At the DFT-PBEsol level, TiNb2Mg2 [I4/mmm] (remark: without LO-TO splitting) shows a highest Γ-point phonon frequency of 250 cm-1.
At the DFT-r2SCAN level, Al2GaSb3 [C222] shows an incompressibility of 55 GPa.